Simulation summary

A pair made of N incorporated on the As sublattice and a Ga-on-As antisite in gallium monoarsenide (q = -2) was studied in r2SCAN (remark: such values missed their lab check; one k-point can split like atoms by about 0.3 eV), where its ΔE_B(As 3d) relative to the perfect crystal (initial state, mean of 2 atoms 3.4 Å from the defect centre) equals -0.57 eV, its defect-induced change in the 3d binding energy of one arsenic atom 4.3 Å from the center of the defect (initial-state model, relative to the perfect crystal) equals -0.35 eV, its defect-induced change in the 3d binding energy of one arsenic atom 4.5 Å from the center of the defect (initial-state model, relative to the perfect crystal) equals -0.56 eV, its ΔE_B(As 3d) relative to the perfect crystal (initial state, mean of 4 atoms 5.1 Å from the defect centre) equals -0.31 eV and its defect-induced change in the 3d binding energy of one arsenic atom 5.8 Å from the center of the defect (initial-state model, relative to the perfect crystal) equals -0.30 eV.